{"compound": "NaGaP", "space_group": "C2/m, No. 12", "method": "HSE06", "calculated minimum direct band gap [eV]": 1.39}
{"compound": "CaSc2F8", "space_group": "I-42m", "method": "r²SCAN", "average volume per atom [Å³ per atom]": 13.1}
{"compound": "yttrium nickelate (121) surface", "space_group": "Pnma, No. 62", "method": "r²SCAN", "E_surf [J/m2]": 1.45}
{"compound": "ordered Mg0.5Hg0.5Te", "space_group": "P-4m2, No. 115", "method": "AFQMC on cohesion (against r2SCAN+rVV10)", "change in cohesive energy on going from DFT to auxiliary-field QMC [eV atom⁻¹]": -0.10}
{"compound": "Fe4CoAl", "space_group": "P4/mmm, No. 123", "method": "r²SCAN", "average volume per atom [Å³ per atom]": 11.9}
{"compound": "Ca2MnF6", "space_group": "P4_2/mnm, No. 136", "method": "r2SCAN+U", "B0 [GPa]": 79}
{"compound": "Y7ScO12", "space_group": "C2/c, No. 15", "method": "derived from DFT (r2SCAN)", "energy gap Eg of the r²SCAN calculation used as input to G₀W₀ [eV]": 4.53}
{"compound": "Li3TbTe3", "space_group": "R-3", "system": "(0001) surface", "method": "r2SCAN+rVV10", "E_surf [J/m2]": 0.34}
{"compound": "NaFe2GeN", "space_group": "Cmcm, No. 63", "method": "r²SCAN", "rigidity modulus [GPa]": 33, "elastic modulus (E) [GPa]": 87}
{"compound": "wurtzite cadmium telluride (11-20) surface", "method": "r2SCAN+rVV10", "E_surf [J/m2]": 0.34}
{"compound": "Co2ZrAl", "space_group": "Fm-3m, No. 225", "system": "double counting: fixed, bands: r2scan, kelvin: 600", "method": "r2SCAN+DMFT at 600 K with a fixed double counting", "magnetic-ion contribution to the states at the poorer edge of the DMFT gap (0 if there is no gap or a wide band sets it) [%]": 0.00}
{"compound": "chalcopyrite MgSnAs2", "method": "diffusion Monte Carlo on cohesion (with LDA's fixed nodes)", "diffusion Monte Carlo cohesive energy [eV atom⁻¹]": 3.10}